SiO<sub>2</sub> (amorphous, dried, strained and exposed Si, free OH: 1.4/nm²), C atom (bonded to 2 H, N and C) of intact adsorbed (3-aminopropyl)triethoxysilane, adsorbate coverage of 0.69 per nm² by HSE06 ΔSCF on r2SCAN+rVV10 geometries (remark: not checked against measurements; one small patch, and a learned potential made the glass; the surface is metastable, as it has a lower form) -> core-level C 1s binding-energy shift (relative to C bonded to 2 H, N and C in gaseous APTES) 1.47 eV
monoclinic hafnium dioxide, O-H pair (O<sub>i</sub>–H<sub>i</sub>), spin magnetic moments of 1 and 0 μB in charge states -2 and -3, respectively, metastable in charge state -2 by HISS (remark: one charge is never the lowest (negative U); the pair isn't bound at some charges; the host also self-traps holes; such barriers missed their lab check, and real ones can be far lower) -> ΔE<sub>b</sub> for h⁺ capture (Marcus), initial charge state -3 0.27 eV